At the GGA-PBE level, a (11-20)-oriented hexagonal BaNa9 surface in P-6m2 (slab thickness = 7.8 Å) shows a workfunction of 2.6 eV.